First-principles data

transition-state theory on optB88-vdW//r2SCAN+rVV10 gives 1-hexyne adsorbed on bare W(110) (1.13 nm² cell, gas at 10 Pa) (remark: not checked against measurements) a log₁₀ of the equilibrium fractional surface coverage of the undissociated molecule at 250 °C, reactions excluded of 0.0.

PW6B95-D3(BJ)//ωB97X-D3(BJ) predicts that the ligand redistribution RhCl(CO)2(g) + Si2H6(g) → RhH(CO)2(g) + SiH3SiH2Cl(g) (remark: not checked against measurements) has a 298 K reaction enthalpy of -1.6 kJ/mol.

PBEsol + defect scattering theory predicts that a substitutional aluminum dopant (AlAu) in gold (Au) (Fm-3m) has a specific residual resistivity (dilute limit) of 1.76 μΩ cm per at.%.

r2SCAN with HSE06 band edges predicts that a substitutional tungsten impurity at the gallium site (WGa) in CuAu-ordered GaAlAs2 (an ordered alloy, with the pure elements as reservoirs) (remark: not checked against measurements) has a defect formation energy E^f for a mid-gap Fermi level of 3.51 eV and a ground-state defect charge for E_F − E_V = E_g/2 of 1 e.

ωB97M-V//ωB97X-D3(BJ) predicts that gaseous Ni(CO)3(thf) (name: tricarbonyl(tetrahydrofuran)nickel) (remark: not checked against measurements; the double hybrid and the other functionals disagree) has an IE_v of 7.26 eV and an adiabatic ionization energy of 6.47 eV.

harmonic transition-state theory on RPBE//rev-vdW-DF2 predicts that breakdown of CH2NH already adsorbed on N/Ti-terminated TiN(100) into CH2* and NH* (remark: the barrier may be too low, as DFT didn't follow the whole path) has a lg(k_fwd/s⁻¹) at 200 °C of -3.7, a lg(k_fwd/s⁻¹) at 300 °C of -0.7, a lg(k_fwd/s⁻¹) at 400 °C of 1.4, a log10 of the backward rate constant in site⁻¹ s⁻¹ at 300 °C and unit coverages of 9.4 and a reactive sticking coefficient at 300 °C (log10) of -13.5.

r2SCAN ΔSCF on r2SCAN+rVV10 geometries predicts that a Mg atom (bonded to 2 C, and to 4 Mo of the surface) of intact adsorbed MgCp2 on bare Mo(110) (coverage 0.89 per nm²) (remark: its lab check passed, but had no case like this; partly dissociated, with a bond stretched by over 18%; its calibration, in a metal, may not carry over) has a Mg 2p3/2 core-level binding energy relative to E_F (calibrated against one experimental peak) of 49.76 eV.

r2SCAN-D4//PBE0-D3(BJ) gives the gas-phase reaction LaCp2(hmds) → LaCp2 + hmds (hmds: bis(trimethylsilyl)amido) (remark: not checked against measurements) a BDE_298 of 440.0 kJ/mol.

LAK on r2SCAN geometries gives an O atom (bonded to 1 In, 1 Ga and 1 Zn; 2.74 Å from the defect) at an O vacancy (charge +2; the missing O was bonded to 1 In and 2 Ga; nearest metals In at 2.1 Å, Ga at 2.6 Å, Ga at 2.7 Å, Ga at 2.8 Å and Zn at 3.0 Å) in amorphous InGaZnO4 (remark: such values missed their lab check; a learned potential made the glass; includes a lasting rearrangement of the glass) a ¹⁷O C_Q of 5.60 MHz.

transition-state theory on HSE06-D3(BJ)//r2SCAN+rVV10 gives Mo(CO)6 adsorbed on a full inhibitor layer of HCOOH (bound by HCOOH + OH* → CHO2* + H2O; 4.5 per nm²) on a-Al2O3 slab with 7.2 surface OH per nm² (1.11 nm² cell) (remark: not checked against measurements; one patch of a glass that a learned potential made; the slab has a lower form; with estimated vibrations) an Arrhenius parameter E_a of molecular desorption at 250 °C of 0.54 eV, a base-10 logarithm of the rate constant for desorption of the intact molecule in s⁻¹ at 150 °C of 10.0, a base-10 logarithm of the rate constant for desorption of the intact molecule in s⁻¹ at 250 °C of 11.3 and a base-10 logarithm of the rate constant for desorption of the intact molecule in s⁻¹ at 350 °C of 12.1.

HSE06 (partly with r2SCAN force constants) + T-matrix and Boltzmann transport gives a substitutional fluorine impurity at the nitrogen site (FN) in wurtzite gallium nitride (P63mc) (neutral, F relaxed off the site, like an interstitial beside a vacancy, 1e20 defects/cm³) (remark: the same calculation in r2SCAN missed its lab check; rough, as an atom is too loosely held to be harmonic) an average defect scattering rate of 1 THz phonons from the force-constant difference alone of 0.61 ns⁻¹, an average defect scattering rate of 1.5 THz phonons from the force-constant difference alone of 5.8 ns⁻¹, an average defect scattering rate of 2 THz phonons from the force-constant difference alone of 110 ns⁻¹, an average defect scattering rate of 3 THz phonons from the force-constant difference alone of 110 ns⁻¹, an average defect scattering rate of 4 THz phonons from the force-constant difference alone of 56 ns⁻¹ and an average defect scattering rate of 6 THz phonons from the force-constant difference alone of 66 ns⁻¹.

PBE0-D3(BJ)//ωB97X-D3(BJ) predicts that the gas-phase dissociation SiCl3(OSiMe3) → SiCl3 + OSiMe3 (remark: not checked against measurements) has a bond dissociation energy (BDE) at 0 K of 5.62 eV.

PBEsol on HSE06 geometries predicts that a silicon self-interstitial complexed with a substitutional germanium dopant (Si(i)–Ge(Si)) in diamond cubic silicon (charge -1, spin 1/2, about Cs symmetry, nucleus: Si with 4 Si at 2.34 to 2.36 Å, 5.05 Å from the atom with the most spin, mean of 2 alike) (remark: probably depends on the cell's size; sensitive to the k-mesh; the isotropic part lacks core polarization) has an A_iso(²⁹Si) of -38.1 MHz and an A_dip(²⁹Si) (A∥ = A_iso + 2A_dip) of -0.32 MHz.

HISS predicts that substitutional N on the O site in amorphous In-Zn-O (In:Zn = 1:2) (at an O site originally bonded to Zn at 1.92 Å, Zn at 1.99 Å, Zn at 2.06 Å, In at 2.28 Å) (remark: a learned potential made the glass; not checked against measurements, and a related check on crystals missed; one site in one model) has a reaction energy ΔE for V_O (charge 0) + ½N2 → filled site (charge -1) with E_F at the conduction band minimum (negative if favourable) of 0.27 eV and a reaction energy ΔE for V_O (charge +2) + ½N2 → filled site (charge -1) with E_F at the conduction band minimum (negative if favourable) of -0.02 eV.

ωB97X-D3(BJ) gives gaseous NH2Br (name: bromoamine) a N partial atomic charge (Hirshfeld) of -0.24 e, a Hirshfeld charge q(H) per atom of 0.13 e and a Br partial atomic charge (Hirshfeld) of -0.02 e.

r2SCAN with HSE06 band edges gives a substitutional carbon impurity at the gallium site (CGa) in zinc-blende gallium arsenide (remark: spin-orbit coupling matters here, and is left out; this method missed its lab check) an ε(0/+) − E_v of 0.91 eV, an E_c − ε(0/+) of 0.45 eV, an ε(-/0) − E_v of 1.24 eV and an E_c − ε(-/0) of 0.12 eV. Experimentally, GaAs (F-43m) has a defect level below the conduction band of 6 meV (for C, donor), a defect level below the conduction band of 0.006 eV (for C, donor, Ga site) and a defect level above the valence band of 0.03 eV (for C, simple acceptor). Experimentally, GaAs (zincblende, F-43m) has a defect level above the valence band of 0.026 eV (for C, acceptor).

r2SCAN+rVV10 gives the hydroxylated (0001) face of hexagonal-phase La2O3 in a rearranged configuration with OH, after adsorbing 6.7 molecules of HCl per square nanometer (1.20 nm² cell) (remark: a rebuilt layer, which a real surface needn't reach; from a provisional projection) a back-bond strength as mean ICOHP before modification, O–La bonds that stay intact at surface O bonding to 1 added H of -3.60 eV and a post-modification mean ICOHP of surviving back bonds to La at surface O bonded to 1 added H of -2.55 eV.

ωB97M-V/SMD//B3LYP-D4 predicts that HF-assisted hydrolysis of the Si–O bond in the SiO2 cluster model Si(OH)F2-OSiH3 in aqueous solution (3 further explicit waters, etchant at 1 mol/L, associative path) (remark: this method missed its lab check; the change with temperature is unreliable) has a ΔG‡(80 °C, largest rise from reactants or any earlier minimum) of 63.4 kJ/mol and a log₁₀(k_TST/s⁻¹) per bond (80 °C, [etchant] = 1 M) of 3.5.

r2SCAN+rVV10 predicts that fluorinated monoclinic ZrO2(001), with 7.5 bridging F per nm², after adsorbing 3.7 HF per nm² (1.07 nm² cell) has an initial mean Bader charge of surface O later bonded to 1 added H of -1.19 e, a post-modification mean Bader charge of surface O bound to 1 added H of -1.26 e, a mean O–Zr back-bond length before modification, for back bonds that stay intact, surface O bonded to 1 of the added H of 1.951 Å and a post-modification average O–Zr back-bond distance (unbroken bonds) at surface O sites with 1 added H of 2.101 Å.

optB88-vdW//rev-vdW-DF2 predicts that HCO* → CO* + H* on Ru(10-15) (remark: the same calculation in rev-vdW-DF2 missed its lab check) has an activation energy from the adsorbed reactant of 0.08 eV.

r2SCAN+rVV10 gives MoO2Cl2 adsorbed on a full inhibitor layer of butylamine (bound by BuNH2 → C4H11N*; 1.7 per nm²) on amorphous Si3N4 with 4.3×10¹⁴ cm⁻² NH2 and 4.3×10¹⁴ cm⁻² NH (1.16 nm² cell) (remark: one patch of a glass that a learned potential made; the slab has a lower form) a nearest-neighbour distance from the molecule's O to surface H of 2.27 Å, a nearest-neighbor distance from the molecule's O to inhibitor H of 2.04 Å, a nearest-neighbour distance from the molecule's Mo to surface N of 2.22 Å, a precursor Mo height above the top non-hydrogen atom of the undisturbed layer of -0.8 Å and a net molecular charge in the adsorbed state (Bader partitioning) of -0.27 e.

ωB97M-V//r2SCAN+rVV10 predicts that La(iPrCp)3 adsorbed on α-cristobalite SiO2(101) with 4.9 single silanols per nm² (coverage 0.61 per nm², intact) (remark: the same calculation in r2SCAN+rVV10 missed its lab check) has an E_slab+ads − E_slab − E_ads,free of -1.63 eV.

transition-state theory with Eckart tunneling on r2SCAN-D4//ωB97X-D3(BJ) predicts that the vapor-phase abstraction reaction of MoOCl3 with hydrogen atoms producing MoOCl2 and HCl (remark: not checked against measurements) has a log10 k at 100 °C (high-pressure limit, k in cm³ molecule⁻¹ s⁻¹) of -10.2, a log10 k at 200 °C (high-pressure limit, k in cm³ molecule⁻¹ s⁻¹) of -10.2, a log10 k at 300 °C (high-pressure limit, k in cm³ molecule⁻¹ s⁻¹) of -10.2 and a log10 k at 400 °C (high-pressure limit, k in cm³ molecule⁻¹ s⁻¹) of -10.2.

rev-vdW-DF2 gives acetic acid adsorbed on bare Co(0001) (coverage 1.19 per nm², intact) (remark: the same calculation in r2SCAN+rVV10 missed its lab check) an E_slab+ads − E_slab − E_ads,free of -0.73 eV.

ωB97M-V//ωB97X-D3(BJ) predicts that the gas-phase ion-pair formation e⁻ + PMe → P⁻ + CH3⁺ + e⁻ (remark: not checked against measurements) has a thermochemical threshold at 0 K of 11.75 eV.

DD-PBE0 on HSE06 geometries gives Mg on Hf's site next to a vacancy of O in monoclinic HfO2 (P21/c) (charge +1, spin 1/2, on the O site with 3 Hf at a mean 2.08 Å, about C1 symmetry, nucleus: Hf with 7 O at 2.02 to 2.24 Å, 2.18 Å from the atom with the most spin) (remark: this charge is never the stable one) a Voronoi spin population of the atom of -0.010 electrons.

PBEsol + dilute-defect thermodynamics gives interstitial Al in Al5W (P6322) (remark: not checked against measurements; a host atom left its site as it relaxed; may not be converged with the cell's size; may depend on the cell's size) a low-T effective defect formation energy, E_f^eff, for the on-stoichiometry crystal of 4.45 eV.

r²SCAN gives an interstitial aluminum atom (Al(i)) in c-boron phosphide (remark: a lower state may be missing; the spin is unsure) a no. of unpaired electrons for defect charge +3 of 0.0, a no. of unpaired electrons for defect charge +2 of 1, a no. of unpaired electrons for defect charge +1 of 0.0, a no. of unpaired electrons for defect charge 0 of 1, an Al local moment for q = +2 (PAW sphere) of 0.06 μ_B and an Al local moment for q = 0 (PAW sphere) of 0.04 μ_B.

DD-RSH-CAM predicts that a substitutional tungsten impurity at the niobium site (WNb) in ferroelectric lithium niobate (remark: a charge may not be stable) has a spectral width of the emission at room temperature (h⁺ capture, initial q = 0) of 0.80 eV.

DD-PBE0 predicts that F interstitial in 1:1:4 (In:Ga:Zn) amorphous In-Ga-Zn oxide (mean over sites, Fermi level at the conduction band minimum, against ½F2) (remark: a learned potential made the glass; not checked against measurements) has a ΔE_f (charge -1) of -3.53 eV.

HISS gives Cl interstitial in amorphous Ga-Zn-O (Ga:Zn = 1:2) (at a site where it rests at charge -1 as a chloride ion, with Cl bonded to Zn at 2.23 Å, Zn at 2.55 Å, Zn at 2.76 Å, Zn at 2.85 Å, Fermi level at the conduction band minimum, against ½Cl2) (remark: a learned potential made the glass; not checked against measurements; one site in one model) a ΔE_f (charge -1) of -0.88 eV.

LAK on r2SCAN geometries predicts that β-Ga2O3 (C2/m) with 4.17% Al occupancy of the Ga sublattice (N_Al = 1.6×10²¹ cm⁻³) (periodic array of neutral dopants, site beside 6 O, at the undoped r2SCAN lattice, site symmetry m, no spin-orbit coupling) (remark: not checked against measurements; another form is close in energy, and other methods may prefer it) has a ΔE_V on doping (host-core aligned) of 0.020 eV, a retained spectral weight at the valence band maximum (VBM) of 99 %, an Al-projected weight of the valence-band edge of 0.0 %, an E_C(doped) − E_C(undoped) with the host cores aligned of 0.042 eV, an unfolded spectral weight of the conduction band minimum of 100 % and an Al contribution to the conduction band minimum of 1.0 %.